Simulation summary

Compound  Space group  Functional  net magnetic moment μ [Bohr magnetons per atom]
Au2InAl2  I4/mmm, tetragonal  r²SCAN  0.00
NaBa3SbO6  R-3c, rhombohedral  HSE06  0.00
LaRh3B2  P6/mmm, hexagonal  r2SCAN+rVV10  0.00
Cs2TeI2Cl4  I4/mmm, tetragonal  r2SCAN+rVV10  0.00